Cu (Fm3̄m), (111) cleavage through a layer of substitutional Ga on Cu sites, 4.52 Ga per nm² or 1 per 4 primitive cells of the plane, neutral cell, cut between atomic planes 2.06 Å apart by RPBE on rescaled r2SCAN geometries (remark: the same calculation in r2SCAN missed its lab check) => segregation energy per Ga atom from the bulk to the relaxed fracture surface (negative for an embrittler) -0.42 eV, relative change in relaxed work of separation with respect to the pure crystal -13.0 %